Simulation summary

* pyrite FeS2 [Pa-3, #205]: r2SCAN cohesive energy 4.03 eV per atom [experiment: cohesive energy = 3.92 eV per atom (pyrite)]